According to r2SCAN ΔSCF on r2SCAN+rVV10 geometries, an S atom (bonded to H and C, and to Zn of the surface) of intact adsorbed EtSH on fluorinated wurtzite ZnO(10-10), with 11.9 F per nm² (coverage 0.75 per nm²) (remark: its lab check passed, but had no case like this; the surface is metastable, as it has a lower form; a bond of the surface opens) has a core-level S 2p3/2 binding energy (from the vacuum level of the adsorbate-free surface, calibrated to one measured line) of 170.85 eV.

At the r2SCAN ΔSCF on HSE06 geometries level, an added S atom (bonded to 3 Al at 2.23 to 2.25 Å; 0.7 Å into the Al0.25Ga0.75N from the interface at the N face (000-1) of Al0.25Ga0.75N) at an N dangling bond (backed by three Al) with S in place of the N (charge 0; 0.7 Å into the Al0.25Ga0.75N from the interface at the N face (000-1) of Al0.25Ga0.75N) in a stack of Al₂O₃ film on the Al₀.₂₅Ga₀.₇₅N(0001) substrate (remark: atoms' shifts narrowly missed their lab check; one small model of the interface; the glass has partly ordered) shows a core-level S 2p3/2 binding energy (from the valence band maximum of Al0.25Ga0.75N, calibrated to one measured line) of 160.26 eV.

At the PBEsol ΔSCF on HSE06 geometries level, an added S atom (bonded to 3 Ga at 2.23 to 2.26 Å; 0.6 Å into the GaN from the interface at the N face (000-1) of GaN) at an N dangling bond (backed by three Ga) with S in place of the N (charge +1; spin moment 1 μB; 0.6 Å into the GaN from the interface at the N face (000-1) of GaN) in a stack of Al2SiO5 on GaN(0001) (remark: atoms' shifts narrowly missed their lab check; one small model of the interface; the mean of any spin-split line; its carriers may lie in a trap of the stack's own) shows a core-level S 2p3/2 binding energy (from the valence band maximum of GaN, calibrated to one measured line) of 161.22 eV.

According to r2SCAN ΔSCF on r2SCAN+rVV10 geometries, a surface S atom (bonded to 3 Zn, and to Hf of the adsorbate; 0.1 Å below the adsorbate-free surface's top heavy atom; one of 2 alike) beside intact adsorbed HfCl4 on bare zinc-blende ZnS(110) (adsorbate coverage of 0.82 per nm²) (remark: its lab check passed, but had no case like this) has a core-level S 2p3/2 binding energy (from the vacuum level of the adsorbate-free surface, calibrated to one measured line) of 167.16 eV, a core-level S 2p3/2 binding-energy shift (relative to the substrate's own line) of 0.08 eV, an initial-state part of the S 2p3/2 shift (relative to the substrate's own line) of -0.06 eV and a final-state (screening) part of the S 2p3/2 shift (relative to the substrate's own line) of 0.14 eV.

According to r2SCAN ΔSCF on r2SCAN+rVV10 geometries, an S atom (in F2S; bonded to 2 F, and to Ni of the surface) of reacted SF4 (split into F2S (on Ni) and 2 × F (on Si)) on clean NiSi(010) (Pnma setting, b the shortest axis) (adsorbate coverage of 0.89 per nm²) (remark: its lab check passed, but had no case like this; the thin slab distorts; the surface is metastable, as it has a lower form; other products may be lower) has a core-level S 2p3/2 binding energy (from the Fermi level, calibrated to one measured line) of 164.86 eV.

According to HSE06 ΔSCF on r2SCAN+rVV10 geometries, an S atom (in ClOS; bonded to O and Cl) of reacted SOCl2 (split into ClOS (on Si) and Cl (on Si)) on Si(111), with one H on each top Si atom (coverage 0.87 per nm²) (remark: its lab check passed, but had no case like this; other products may be lower; less sure, as electrons probably drifted into a level that the hole pulls down) has a core-level S 2p3/2 binding energy (from the vacuum level of the adsorbate-free surface, calibrated to one measured line) of 169.56 eV.

According to r2SCAN ΔSCF on r2SCAN+rVV10 geometries, an S atom (bonded to 2 H, and to Ga of the surface) of intact adsorbed H2S on clean (110) surface of In₀.₅Ga₀.₅As (adsorbate coverage of 0.69 per nm²) (remark: its lab check passed, but had no case like this; the alloy is an ordered stand-in) has a core-level S 2p3/2 binding energy (from the vacuum level of the adsorbate-free surface, calibrated to one measured line) of 168.39 eV.

At the HSE06 ΔSCF on r2SCAN+rVV10 geometries level, an S atom (in ClOS; bonded to O and Cl, and to O of the surface) of reacted SOCl2 (split into ClOS (on Hf and O) and Cl (on Hf)) on bare monoclinic HfO2(-111) (coverage 0.76 per nm²) (remark: its lab check passed, but had no case like this; other products may be lower; less sure, as electrons probably drifted into a level that the hole pulls down) shows a core-level S 2p3/2 binding energy (from the vacuum level of the adsorbate-free surface, calibrated to one measured line) of 173.11 eV.